| compound | symmetry | system | functional | remark | result |
|---|---|---|---|---|---|
| hexagonal La2O3 | P-3m1 | substitutional titanium on the lanthanum site, charge -1, atom: Ti with 4 O at 1.94 to 2.02 Å, part of the defect | r²SCAN ΔSCF | such values missed their lab check, which had only other elements; the ground state's spin is unsure | Ti 2p core-level binding energy shift relative to substitutional Ti on the La site in charge state +1 -2.46 eV; initial-state Ti 2p binding-energy shift with respect to the Ti_La defect with charge +1 -1.86 eV; final-state relaxation contribution to the Ti 2p BE shift (reference: Ti on the La sublattice at charge +1) -0.60 eV |
| the reactant complex of the gas-phase protolysis HfCl4 + CH3CH2OH → Hf(CH3CH2O)Cl3 + HCl | - | singlet | ωB97M-V//ωB97X-D3(BJ) | not checked against measurements | H_rel (298 K, separated reactants as zero) -87.7 kJ mol⁻¹ |
| CF2 adsorbed on fluorinated wurtzite ZnO(0001), with 5.6 bridging F per nm² | - | coverage 0.92 per nm², intact | ωB97M-V//r²SCAN+rVV10 | not checked against measurements; the slab has an unscreened polarization field; a bond of the surface opens | energy of adsorption, negative when adsorption is favorable -1.95 eV |
| bare Ir(111) | - | surface Ir atom (bonded to 9 Ir, and to C of the adsorbate; level with the adsorbate-free surface's top heavy atom) beside the adsorbed product of the step C5H5* → C5H4* + H* (earlier: Cp is adsorbed alone), coverage 0.98 per nm² | r²SCAN on r²SCAN+rVV10 geometries | the product may have lower forms | Bader effective charge of iridium in the ground state 0.09 e; Bader charge of Ir with the core hole (hole charge included) -0.08 e |
| monoclinic ZrO2 | P2_1/c | substitutional strontium on the zirconium site, net spin 0 μB at charge 0 and 1 μB at charge -1, in a metastable form at charge -1 | DFT (r2SCAN) | one charge is never the lowest (negative U); one vibration describes it poorly; from an extrapolated curve; such values missed their lab check | SHR in charge state 0, from the geometry of charge state -1 34; SHR in charge state -1, from the geometry of charge state 0 100 |
| adsorbate-free Ta (110) facet | - | O atom (in CO; bonded to C, and to 2 Ta of the surface) of the adsorbed product of the step Mo(CO)6 → Mo(CO)5* + CO*, coverage 0.81 per nm² | r²SCAN ΔSCF on r²SCAN+rVV10 geometries | not checked against measurements; the product may have lower forms | O 1s XPS chemical shift (work function of the adsorbate-free surface added) from O bound to C in gas-phase molybdenum hexacarbonyl -3.25 eV; initial-state part of the O 1s shift (relative to O bonded to C in gaseous hexacarbonylmolybdenum, after adding the adsorbate-free surface's work function) -0.34 eV; final-state (screening) part of the O 1s shift (relative to O bonded to C in gaseous hexacarbonylmolybdenum, after adding the adsorbate-free surface's work function) -2.91 eV |
| interstitial Co in amorphous Zr2Al2O7 | - | charge +3, Fermi level at mid-gap, mean over cells' lowest sites | HSE06 on r²SCAN geometries | not checked against measurements; a learned potential made the glass | insertion energy relative to an isolated Co atom -2.23 eV |
| non-polar orthorhombic (Pbcn) HfO2 with Be on 3.12% of the cation sites and compensating vacancies on 1.56% of the O sites | - | clamped to the polar phase's (001) plane at 0% biaxial strain, in its own lowest orientation, one quasi-random Hf31BeO63 cell | HSE06 on r²SCAN+rVV10 geometries | not checked against measurements | energy relative to the polar o-phase (Pca2_1) film 14.5 meV per formula unit |
| Mn-doped Σ3 (112)[1-10] symmetric tilt grain boundary of fcc Rh | - | substituting for Rh, 1.41 solute atoms per nm² | DFT (LDA) | the solute's site lies off the boundary plane | Mn solute magnetic moment 2.73 μ_B |
| hafnon (HfSiO4) | - | substitutional fluorine on the oxygen site, net spin 0 μB at charge +1 and 1 μB at charge 0 | DFT (r2SCAN) | one charge is never the lowest (negative U); the carrier changes its orbital on the way; one vibration describes it poorly; from an extrapolated curve; such barriers missed their lab check, and real ones can be far lower | nonradiative electron capture barrier in the Marcus approximation, charge state +1 before capture 0.37 eV; Marcus barrier for hole capture in charge state 0 0.66 eV |
| clean β-Ga2O3 (010) surface | - | ordered monolayer of the alcohol C4H10O (R-OH → RO* + H*, R = butyl, H* on a surface anion), 1.46 molecules per nm², 1 per cell | r²SCAN+rVV10 on rev-vdW-DF2 geometries | not checked against measurements; the uncoated surface has a lower, rebuilt form; includes a rearrangement of the surface | reaction energy per molecule relative to the uncoated surface and gas-phase molecules (negative = favorable) -2.90 eV |
| O2 molecule at an interstitial site in amorphous InGaZnO with an In:Ga:Zn ratio of 1:2:1 | - | - | DD-PBE0 | a learned potential made the glass; not checked against measurements; it may sooner change its charge at most sites; a lower hop is often missed; one hop doesn't show how mobile it is; the sites that gave a value needn't be typical | σ(min. single-hop Ea) over void-adjacent sites (O2 migration, q = 0) 1.04 eV |